We ran r2SCAN meta-GGA on K2BaO2 (space group P-3m1) and found that its mean atomic volume is 21.2 A^3/atom.